Calculated properties

Pt4AuSn [P21/m], Ag substituting for Pt (next to 1 Au, 10 Pt and 1 Sn), 1 in 16 by PBEsol → energy of substitution 0.02 eV
tetragonal Cd2HgS2Te [I-4m2], P at the Te position, on 1 of 5 sublattice sites by DD-r²SCANH → calculated max. energy gap near EF 0.483 eV, largest atomic spin magnetic moment 0.150 Bohr magnetons
tetragonal CuIn5S4Se4 [P-42m], neutral Se-on-In antisite defect (next to 4 Se), cell size N_atoms = 28 by HSE06 → calculated ε(lowest unoccupied) − ε(highest occupied) 0.000 eV
monoclinic Sr2Co2O5 [Cm], Mn at the Co position (site 1 of 2), on 1 of 8 sublattice sites by PBEsol → unit-cell parameter a 7.641 Å, b-axis lattice constant 15.46 Å, c lattice constant 5.384 Å, mean distance between the dopant and its 4 nearest neighbours 1.885 Å, relative change in volume per atom -0.442 %
rhombohedral LaYSbBi [R3m], Zr at the La position, 25% Zr-doped by BEEF-vdW → density of states within about 0.4 eV of the Fermi energy 0.328 states/eV per atom
AlB2-type YSi2, As at the Si position, 12.5% As-doped by LAK → density of states within about 0.4 eV of the Fermi energy 0.451 states/eV per atom
rhombohedral MnNiSTe [R3m], neutral Ni-on-S antisite defect, 28-atom cell, μi = μi(pure element) by PET-OMat-S (machine-learned potential) (remark: doubtful: it includes the strain energy of another functional's geometry) → E_form 2.64 eV
Sr4RhAg, (010)-cut slab, thickness t ≈ 14 Å (ordered-cell indices), La substitution at the outermost Sr sites by HSEsol → density of states within about 0.2 eV of the Fermi energy 0.712 states/eV per atom